{"formula": "MgGa2SiN4", "sg": "#25", "xc": "PBEsol+D3", "remark": "doubtful: it includes the strain energy of another functional's geometry", "formation energy [eV atom⁻¹]": -1.09}
{"formula": "Ga2GeTe", "sg": "#122", "xc": "r2SCAN+D3(BJ)", "formation energy [eV atom⁻¹]": -0.23}
{"formula": "stannite Cu2HgGeS4", "sg": "I-42m", "xc": "DFT-LDA", "remark": "doubtful: it includes the strain energy of another functional's geometry", "formation energy [eV atom⁻¹]": -0.40}
{"formula": "Cu-Ni-Sn compound CuNiSn4", "sg": "#166", "xc": "DFT (PBEsol)", "formation energy [eV atom⁻¹]": -0.12}
{"formula": "Ta-Mo-Co compound TaMoCo6", "sg": "#123", "xc": "r2SCAN+rVV10", "formation energy [eV atom⁻¹]": 0.04}
{"formula": "BaZnGa2Al", "sg": "I-4m2", "xc": "DFT (PBEsol)", "formation energy [eV atom⁻¹]": -0.40}
{"formula": "Ni-In-Sn compound Ni4In5Sn3", "sg": "#215", "xc": "SCAN", "formation energy [eV atom⁻¹]": -0.22}
{"formula": "barium scandium bismuth oxide (Ba2ScBiO6)", "sg": "#148", "xc": "DFT (r2SCAN)", "remark": "doubtful", "formation energy [eV atom⁻¹]": -2.71}
{"formula": "tantalum nitride (Ta3N2)", "sg": "#167", "xc": "DFT (r2SCAN)", "formation energy [eV atom⁻¹]": -1.06}
{"formula": "Ta-Nb-V compound Ta10NbV", "sg": "#12", "xc": "PET-OMat-S (machine-learned potential)", "formation energy [eV atom⁻¹]": 0.02}
{"formula": "barium palladium hydride (Ba2PdH4)", "sg": "#139", "xc": "DFT (PBEsol)", "formation energy [eV atom⁻¹]": -0.55}
{"formula": "SrGeBr6", "sg": "#225", "xc": "DFT (PBEsol)", "formation energy [eV atom⁻¹]": -1.04}
{"formula": "Rh-Ir compound RhIr2", "sg": "#164", "xc": "PET-OMat-S (machine-learned potential)", "formation energy [eV atom⁻¹]": -0.02}
{"formula": "Ca2H3Br", "sg": "#164", "xc": "PET-OMat-S (machine-learned potential)", "formation energy [eV atom⁻¹]": -0.99}
{"formula": "lanthanum titanium tin carbide (LaTi2SnC)", "sg": "#123", "xc": "DFT-LDA", "remark": "doubtful: it includes the strain energy of another functional's geometry", "formation energy [eV atom⁻¹]": -0.22}
{"formula": "KAgZn3S2O2", "sg": "#8", "xc": "hybrid DFT (HSE06)", "formation energy [eV atom⁻¹]": -0.94}
{"formula": "Ta-Pt compound TaPt2", "sg": "#63", "xc": "DFT (PBEsol)", "formation energy [eV atom⁻¹]": -0.76}
{"formula": "Pt-Mg compound Pt5Mg", "sg": "#123", "xc": "MACE-MPA-0 (machine-learned potential)", "formation energy [eV atom⁻¹]": -0.30}
{"formula": "BaCaS4", "sg": "P2/c", "xc": "DFT (r2SCAN)", "formation energy [eV atom⁻¹]": -1.59}
{"formula": "YAlTe3", "sg": "P21/m", "xc": "DFT (r2SCAN)", "formation energy [eV atom⁻¹]": -1.06}
{"formula": "HfTeSe", "sg": "#12", "xc": "MS1", "remark": "doubtful: it includes the strain energy of another functional's geometry", "formation energy [eV atom⁻¹]": -1.09}
{"formula": "In2Al2PSb3", "sg": "#156", "xc": "DFT (r2SCAN)", "formation energy [eV atom⁻¹]": -0.27}
{"formula": "ZnAlSiN3", "sg": "#4", "xc": "hybrid DFT (HSE06)", "formation energy [eV atom⁻¹]": -1.08}
{"formula": "Mg4Cu4As3P", "sg": "I4mm", "xc": "hybrid DFT (HSE06)", "formation energy [eV atom⁻¹]": -0.49}
{"formula": "Cs2K2OCl2", "sg": "#139", "xc": "MS-B86bl", "formation energy [eV atom⁻¹]": -1.53}
{"formula": "rubidium cadmium aluminum bromide (RbCdAlBr6)", "sg": "#149", "xc": "PET-OMAD-S (machine-learned potential)", "formation energy [eV atom⁻¹]": -1.29}
{"formula": "AgZnAsS4", "sg": "#82", "xc": "BEEF-vdW", "formation energy [eV atom⁻¹]": -0.30}
{"formula": "magnesium bismuth nitride (Mg6Bi2N)", "sg": "#225", "xc": "hybrid DFT (HSE06)", "formation energy [eV atom⁻¹]": -0.34}
{"formula": "Ta-Nb-Pt compound TaNb3Pt4", "sg": "#42", "xc": "DFT (r2SCAN)", "formation energy [eV atom⁻¹]": -0.69}
{"formula": "rhombohedral perovskite LaNiO3", "xc": "hybrid DFT (HSE06)", "formation energy [eV atom⁻¹]": -2.36}
{"formula": "In2Al2NSb3", "sg": "#25", "xc": "DFT (r2SCAN)", "formation energy [eV atom⁻¹]": -0.05}
{"formula": "cadmium lead sulfide (CdPb2S3)", "sg": "#71", "xc": "AM05", "remark": "doubtful: it includes the strain energy of another functional's geometry", "formation energy [eV atom⁻¹]": -0.46}